initially clean Mo(110) with 14.3 N atoms added per nm², recoil ejection of N from the surface, one trajectory with 8.372 eV imparted along the outward normal to the topmost atom, N, held to the surface by 2 N-Mo bonds, 0.84 nm² surface cell at 0 K | r²SCAN molecular dynamics | force pulling the N back (at 5.23 fs) 5.87 eV/Å | force pulling the N back (at 11.66 fs) 3.45 eV/Å | force pulling the N back (at 19.66 fs) 2.04 eV/Å | force pulling the N back (at 29.15 fs) 1.27 eV/Å | force pulling the N back (at 39.94 fs) 0.79 eV/Å | force pulling the N back (at 53.88 fs) 0.42 eV/Å